Simulation summary

Compound & Space group & Case & Functional & Result \\
\hline
In$_2$GaNSb$_2$ & P3m1, No. 156 & -1.5% biaxial strain in the (11-20) plane & HSE06 hybrid DFT & density of states within about 0.2 eV of the Fermi level 0.122 states/eV per atom \\
Ta$_2$Nb$_2$CN & Imm2, No. 44 & - & BEEF-vdW & density of states within about 0.2 eV of the Fermi level 0.785 states/eV per atom \\
Cd$_2$Hg$_2$ZnSe$_5$ & R3m, No. 160 & - & PET-MAD-S 1.6 (machine-learned potential) & formation energy -0.6 eV per atom \\
HfZr3Ta4N4 & I4mm & - & HSE06 hybrid DFT & formation energy -1.2 eV per atom \\